| formula | system | functional | remark | share of the assigned vibration in the band [%] |
|---|---|---|---|---|
| α-cristobalite SiO2(101) with a single-silanol density of 4.9 nm⁻² | band of the Hf-O stretch of OH bonded to Hf (mixed with the Hf-O stretch of O bonded to Hf and Ti; Hf-O stretch of OH bonded to Hf and Ti; one mode per cell) at the reacting site after the step Hf-O-H* + TiCl4 → Hf-O-TiCl3* + HCl (earlier: HfCl4 binds at O-H and loses Cl as HCl, then H2O replaces the grafted group's Cl with OH, releasing HCl (three times)), 1.6 nm² cell | r²SCAN+rVV10 | the product may have lower forms; less sure, as it couples to atoms that were held | 33 |